First-principles data

crystal & symmetry & system & functional & remark & principal ¹⁷O hyperfine value (smallest in size) [MHz] & principal ¹⁷O hyperfine value (middle in size) [MHz] & principal ¹⁷O hyperfine value (largest in size) [MHz] & core-polarization part of the isotropic ¹⁷O hyperfine coupling [MHz] \\
\hline
monoclinic zirconia & - & Si dopant on a Zr site paired with a Cl dopant on an O site (Si_Zr–Cl_O), charge 0, spin 1/2, on the O site with 3 Zr at a mean 2.09 Å, about C1 symmetry, nucleus: O with 4 Zr at 2.14 to 2.30 Å, 3.83 Å from the atom with the most spin & HSE06 & this charge is never the stable one & 2.05 & 2.36 & -7.00 & 1.92 \\
α-quartz SiO2 & P3221 & Re on Si's site, charge +1, spin 1, about C2 symmetry, nucleus: O with 2 Si at 1.60 to 1.62 Å, 3.99 Å from the atom with the most spin, mean of 2 alike & HSE06 & - & -0.02 & -0.08 & -1.08 & 0.17 \\
monoclinic HfO2 & P21/c & Pd on Hf's site, charge +1, spin 1/2, about C1 symmetry, nucleus: O with 1 Pd at 1.97 Å and 3 Hf at 2.16 to 2.30 Å, 3.97 Å from the atom with the most spin & HSE06 & - & -0.05 & 2.73 & 9.83 & -1.43 \\
rutile tin dioxide & - & Ta dopant on a Sn site paired with a Ga dopant on a Sn site (Ta_Sn–Ga_Sn), charge +1, spin 1/2, about Cs symmetry, nucleus: O with 1 Ga at 2.16 Å and 2 Sn at 2.19 to 2.21 Å, with the most spin & HSE06 & - & 78.5 & 79.3 & -317 & 114 \\
HZO (HfZrO4) & Pc, no. 7 & Sc dopant on a Hf site paired with a La dopant on a Hf site (Sc_Hf–La_Hf), polar orthorhombic phase, Hf and Zr in alternate (001) planes, charge -1, spin 1/2, about C1 symmetry, nucleus: O with 2 Hf at 2.05 to 2.15 Å and 1 Zr at 2.15 Å, 4.55 Å from the atom with the most spin & HSE06 & this charge is never the stable one & 0.01 & -0.08 & -12.5 & 3.43 \\
alpha-alumina & R-3c, no. 167 & La dopant on an Al site paired with a C dopant on an Al site (La_Al–C_Al), charge 0, spin 1/2, about C1 symmetry, nucleus: O with 1 C at 1.34 Å, 2 Al at 1.90 to 2.10 Å and 1 La at 2.19 Å, 1.34 Å from the atom with the most spin & HSE06 & - & -22.8 & -23.9 & -64.3 & 8.59 \\
bixbyite indium oxide & Ia-3, no. 206 & In vacancy paired with a Mo dopant on an In site (V_In–Mo_In), charge +1, spin 1/2, on the In site with 6 O at a mean 2.18 Å and the In site with 6 O at a mean 2.19 Å, about C1 symmetry, nucleus: O with 3 In at 2.16 to 2.30 Å, with the most spin & HSE06 & this charge is never the stable one & 83.9 & 84.5 & -302 & 111 \\
wurtzite zinc oxide & P63mc, no. 186 & Zn vacancy paired with a S dopant on an O site (V_Zn–S_O), charge -1, spin 1/2, about Cs symmetry, nucleus: O with 4 Zn at 1.96 to 1.98 Å, 3.48 Å from the atom with the most spin, mean of 2 alike & HSE06 & this charge is never the stable one & 0.17 & 0.21 & -7.93 & 2.21 \\
anatase (titanium dioxide) & - & F dopant on an O site paired with an Al dopant on a Ti site (F_O–Al_Ti), charge +1, spin 1/2, about C1 symmetry, nucleus: O with 1 Al at 1.94 Å and 2 Ti at 2.07 to 2.28 Å, with the most spin & HSE06 & a lower, rearranged state exists & 79.2 & 80.4 & -312 & 112 \\
cubic yttrium oxide & - & O vacancy paired with a Si dopant on an Y site (V_O–Si_Y), charge 0, spin 1/2, on the Y site with 6 O at a mean 2.28 Å, about C1 symmetry, nucleus: O with 4 Y at 2.24 to 2.31 Å, 3.48 Å from the atom with the most spin & HSE06 & this charge is never the stable one & -7.95 & -8.06 & -16.5 & 2.07 \\